Relaxed structures from a DFT study of Ru substituting for Ni at the (101) twin boundary in MnP-type NiSi

They can include metastable forms and reference structures, such as a clean host or a free molecule. Learned potentials proposed many of the starting structures, and made any amorphous part.

A slab (Ni111RuSi112), relaxed in r2SCAN with the first 40 atoms held:
224
Lattice="6.6893 7.5588 0 -6.6893 7.5588 0 0 0 38.27" pbc="T T F"
Ni -0.835 4.032 16.086
Ni -0.835 11.591 16.086
Ni 2.51 3.987 16.232
Si -2.513 5.596 16.167
Si 0.843 5.596 16.166
Si 4.176 5.596 16.167
Ni 2.51 11.546 16.232
Si 0.843 13.155 16.166
Ni -5.717 7.916 16.297
Ni -2.641 7.917 16.297
Ni 0.972 7.916 16.297
Ni 4.048 7.916 16.297
Ni -2.233 2.606 17.647
Ni 0.563 2.605 17.648
Ni -2.233 10.165 17.647
Ni 0.563 10.163 17.648
Si -0.835 8.24 17.679
Si 5.854 8.24 17.679
Si -4.179 8.942 17.774
Si 2.51 8.942 17.774
Si -4.178 5.164 18.203
Si 2.511 5.164 18.203
Si -0.835 4.461 18.295
Ni -2.232 6.383 18.331
Ni 0.562 6.382 18.329
Ni 4.457 6.383 18.331
Si -0.835 12.02 18.295
Ni 0.562 13.941 18.329
Ni -2.638 4.144 19.686
Ni 0.971 4.143 19.681
Ni -2.638 11.704 19.686
Ni 0.971 11.702 19.681
Si 0.845 1.825 19.814
Ni -4.18 7.777 19.752
Ni 2.509 7.777 19.752
Si -2.514 9.383 19.81
Si 0.845 9.383 19.814
Si 4.175 9.383 19.81
Ni -0.833 7.823 19.89
Ni 5.856 7.823 19.89
Ni -0.835 3.483 6.493
Ni 2.509 3.48 6.497
Si -4.18 5.72 6.549
Si 2.511 5.721 6.549
Ni -5.85 7.279 6.548
Ni -2.512 7.28 6.549
Ni 0.842 7.279 6.548
Ni 4.18 7.279 6.549
Ni -0.835 11.04 6.493
Ni 2.509 11.039 6.497
Si -0.835 5.726 6.551
Si -0.835 13.282 6.55
Si -0.835 1.274 7.085
Si -4.181 8.832 7.094
Si -0.836 8.831 7.086
Si 2.51 8.832 7.095
Si -2.506 3.148 7.88
Si 0.835 3.147 7.88
Si -2.506 10.706 7.88
Si 0.836 10.706 7.88
Si -2.507 6.268 8.539
Si 0.837 6.268 8.539
Si 4.184 6.268 8.539
Si 0.836 13.826 8.539
Ni -0.835 4.716 8.748
Ni 2.51 4.717 8.748
Ni -0.835 12.274 8.749
Ni 2.509 12.275 8.748
Ni 0.831 0.974 8.788
Ni -2.503 8.533 8.788
Ni 0.832 8.533 8.789
Ni 4.188 8.533 8.788
Ni -4.18 6.922 10.15
Ni 2.51 6.922 10.15
Ni -2.508 3.211 10.178
Ni 0.836 3.211 10.178
Ni -0.835 6.919 10.156
Ni 5.854 6.919 10.156
Ni -2.508 10.769 10.178
Ni 0.836 10.769 10.178
Si -0.837 1.619 10.32
Si -4.181 9.183 10.303
Si -0.837 9.178 10.319
Si 2.509 9.183 10.303
Si -0.834 4.714 10.988
Si 2.511 4.719 10.983
Si -0.834 12.272 10.988
Si 2.511 12.278 10.983
Si -5.854 6.637 11.705
Si -2.505 6.638 11.705
Si 0.835 6.638 11.704
Si 4.184 6.638 11.705
Si 0.837 2.176 12.283
Si -2.505 9.734 12.283
Si 0.837 9.734 12.283
Si 4.184 9.734 12.283
Ni -4.179 8.157 12.445
Ni 2.51 8.157 12.445
Ni -0.833 8.156 12.487
Ni 5.856 8.156 12.488
Ni -2.512 4.43 12.55
Ni 0.845 4.431 12.551
Ni -2.512 11.989 12.551
Ni 0.845 11.99 12.551
Ni -0.836 2.787 13.848
Ni -0.836 10.346 13.848
Ni -4.18 10.383 13.854
Ni 2.509 10.383 13.854
Ni -5.858 6.643 13.975
Ni -2.504 6.643 13.975
Ni 0.832 6.643 13.975
Ni 4.186 6.643 13.975
Si -0.835 5.077 14.112
Si -0.835 12.636 14.112
Si -4.18 5.074 14.173
Si 2.51 5.074 14.173
Si -4.18 8.181 14.673
Si 2.51 8.181 14.674
Si -0.835 8.145 14.798
Si 5.854 8.145 14.798
Si 0.834 2.522 15.405
Si -2.506 10.081 15.405
Si 0.834 10.081 15.405
Si 4.183 10.08 15.405
Si -2.504 6.31 20.572
Si 0.835 6.308 20.568
Si 4.184 6.311 20.571
Si 0.833 13.866 20.57
Si -0.832 4.372 21.178
Si -0.834 11.931 21.18
Si 2.508 4.408 21.302
Si 2.508 11.968 21.301
Si -4.18 8.862 21.811
Si 2.51 8.864 21.812
Si -0.836 1.305 21.869
Si -0.832 8.865 21.868
Ni -2.503 2.87 22.008
Ni 0.831 2.869 22.008
Ni -2.503 10.429 22.007
Ni 0.833 10.429 22.01
Ni -4.182 6.613 22.121
Ni -0.831 6.577 22.126
Ni 2.507 6.613 22.122
Ni -0.836 14.135 22.128
Ni -5.849 8.219 23.446
Ni -2.509 8.219 23.433
Ni 0.847 8.222 23.45
Ni 4.175 8.218 23.438
Ni -0.826 4.376 23.489
Ni 2.507 4.377 23.529
Ni -0.832 11.936 23.492
Ni 2.507 11.936 23.526
Si -2.502 5.953 23.666
Si 0.838 5.967 23.687
Si 4.185 5.955 23.674
Si 0.835 13.523 23.686
Si -2.504 2.861 24.275
Si 0.834 2.862 24.279
Si -2.508 10.419 24.273
Si 0.837 10.426 24.283
Si -4.179 8.503 25.009
Si -0.831 8.497 25.011
Si 2.511 8.506 25.024
Si 5.852 8.493 25.014
Si -4.18 5.416 25.63
Si -0.823 5.402 25.631
Si 2.503 5.412 25.634
Si -0.841 12.965 25.641
Ni -0.837 3.147 25.841
Ni 2.509 3.15 25.845
Ni -5.855 6.993 25.825
Ni -2.502 6.992 25.759
Ni 0.838 6.995 25.827
Ni 4.176 6.989 25.778
Ni -0.844 10.71 25.84
Ni 2.52 10.714 25.846
Ni -2.505 4.743 27.181
Ni 4.145 4.747 27.205
Ni 0.863 4.785 27.201
Ni 0.849 12.359 27.179
Ni -4.178 8.492 27.272
Ni -0.813 8.491 27.286
Ni 2.498 8.49 27.296
Ni 5.852 8.486 27.284
Si 0.824 2.503 27.418
Si 0.841 10.073 27.396
Si -2.49 10.069 27.456
Si 4.179 10.066 27.469
Si -2.498 6.947 27.985
Si 4.173 6.935 28.01
Si -5.84 7.001 28.166
Si 0.842 6.986 28.167
Si -0.834 5.051 28.736
Si -0.83 12.625 28.736
Si 2.481 5.037 28.847
Si -4.17 5.067 28.755
Si -4.142 9.586 29.343
Si -0.876 1.951 29.429
Ni 0.778 3.48 29.45
Si -0.822 9.533 29.431
Si 2.499 9.553 29.445
Ni 0.831 11.099 29.389
Ni -2.509 3.601 29.61
Ni -1.007 7.219 29.626
Ni 5.696 7.211 29.627
Ni -3.981 7.263 29.634
Ni -2.45 11.16 29.594
Ni 2.69 7.229 29.65
Si -2.539 5.885 30.907
Si 4.258 5.889 30.939
Ni -0.518 5.05 30.951
Ni -0.372 12.639 30.959
Ni 2.11 12.606 30.959
Ru 2.16 4.943 31.142
Si 0.843 6.92 31.071
Si -5.796 7.022 31.066
Si -2.531 9.558 31.347
Ni -4.698 9.046 31.399
Si 4.14 9.529 31.368
Ni -0.462 1.248 31.52
Ni -0.426 8.821 31.511
Ni 2.044 8.834 31.521
Si 0.81 10.712 31.647
Si 0.56 3.206 31.77
